DFT results

Ti$_2$Co$_2$In [Cmmm] by r2SCAN → electrons per atom (filled shells, Ti 3d) 2.9, band centre from the Fermi level (filled shells, Ti 3d) -2.02 eV, electrons per atom (filled shells, Co 3d) 7.9, band centre from the Fermi level (filled shells, Co 3d) -2.05 eV, electrons per atom (filled shells, In 5s) 1.2, band centre from the Fermi level (filled shells, In 5s) -5.94 eV
Hf2MnSi2 [C2/m] by r2SCAN → elastic constant (C46) -0.2 GPa
YbBr$_2$ [Pbca] by HSE06 → computed least direct gap 3.31 eV, computed band gap with spin-orbit coupling 2.69 eV, computed least direct gap with spin-orbit coupling 2.69 eV
Ba2Rh3PdSn4 [P-4m2] by r2SCAN → permittivity at 633 nm (ε1) -6.8, permittivity at 633 nm (ε2) 11
BaNiIO$_6$ [P312] by r2SCAN → electron density of states mass 6.4 m_e, effective density of conduction states at 300 K 4.1e+20 per cm³, distance to the next conduction band of its spin 2.18 eV, distance to the conduction bottom of the other spin 0.94 eV, hole mass 5.5 m_e, hole density of states mass 3.8 m_e
CsLiBaF4 [Cmcm] by HSE06 → computed band gap 8.2 eV
Y2Zn7Al [P-4m2] by r2SCAN → mean Bader basin volume (Y) 16.6 Å³, mean Bader basin volume (Zn) 18.8 Å³, mean Bader basin volume (Al) 13.0 Å³
Tl$_2$HfSnS$_5$ [Cmc2$_1$] by r2SCAN+rVV10 → energy above hull 59 meV/atom, cohesive energy 4.26 eV/atom, density 6.15 g/cm³, formation energy with spin-orbit coupling -0.861 eV/atom
Ca$_2$MgAg$_3$Sn$_4$ [P-4m2] by r2SCAN → unscreened plasma energy of free electrons 4.48 eV, least unscreened plasma energy over polarisations 1.90 eV, lowest plasmon 11.82 eV, sunlight absorbed by an opaque piece 41 %, daylight through a 10 nm film 28 %, width of hyperbolic range 0.00 eV
Rb$_3$Ac$_3$PaSe$_8$ [R-3m] by r2SCAN+rVV10 → magnetisation 0.021 T
LaScPt2Si2 [P-3m1] by r2SCAN → reflectance (450 nm) 41 %, reflectance (550 nm) 44 %, reflectance (633 nm) 42 %, reflectance (650 nm) 43 %
C$_{10}$H$_{12}$N$_2$O$_2$S [P-1] by r2SCAN+rVV10 → field gradient Vzz (S) 20.8 ×10²¹ V/m², field gradient's asymmetry (S) 0.74, quadrupole coupling size (S) 34.9 MHz, highest NQR line (S) 18.9 MHz